* ferrous perrhenate [C2/m, No. 12]: r2SCAN+U+rVV10 electron effective mass parallel to the layers 1.3 m_e, me* (DOS) 1.1 m_e, Nc at 300 K 3e+19 cm^-3, splitting between the lowest CB and the next like-spin CB 0.51 eV, ΔE from CBM to opposite-spin CBM 0.48 eV, effective mass of a hole (m*h) 4.8 m_e
* BiTl3I4Br2 [C2, No. 5]: r2SCAN+rVV10 formation energy from the elements -0.69 eV/atom
* Zn8Cu [I4/mmm, No. 139]: DFT (r2SCAN) Cu 3d partial density of states at the Fermi level per eV per Cu atom 0.099, Zn 3d partial density of states at the Fermi level per eV per Zn atom 0.010
* CuIrRhGe [F-43m, No. 216]: DFT (r2SCAN) Rh 4d electron count per atom (filled states) 8.5, centroid of the occupied Rh 4d PDOS (EF = 0) -2.87 eV, Ir 5d electron count per atom (filled states) 8.2, centroid of the occupied Ir 5d PDOS (EF = 0) -3.18 eV, Cu 3d electron count per atom (filled states) 9.7, centroid of the occupied Cu 3d PDOS (EF = 0) -2.69 eV
* C13H14CdCl2N2 [P2/c, No. 13]: r2SCAN+rVV10 average Bader volume of N 12.9 Å^3, average Bader volume of H 5.9 Å^3, average Bader volume of Cd 16.8 Å^3, average Bader volume of C 10.0 Å^3, average Bader volume of Cl 31.5 Å^3
* GaInAu2La [P4/nmm, No. 129]: DFT (r2SCAN) electronic density of states at the Fermi level N(EF) 0.56 per eV per atom
* GaMoRu2 [P4/mmm, No. 123], recoil-free γ-ray resonance absorption by ruthenium-99: DFT (r2SCAN) δIS (Ru, rel. to Ru metal) -0.26 mm/s, e²qQ for Ru 0.14 mm/s, Vzz(Ru) 1.81 ×10²¹ V/m², EFG asymmetry parameter η at the Ru site 0.00
* HfLi2K2Se4 [C2/m, No. 12]: DFT (r2SCAN) electron band mass 0.52 m_e